Computed values

1. interstitial H at the Σ9 (221)[1-10] symmetric tilt grain boundary in diamond-cubic Si, most stable site, charge 0, one solute atom per 1.33 nm²: r2SCAN closest H-Si separation at the solute atom 1.57 angstrom, atoms-in-molecules (AIM) charge of the H solute atom -0.57 e, m_Hirshfeld of the H solute 0.11 Bohr magnetons, hydrogen solute atomic volume from Voronoi analysis 17.9 Å3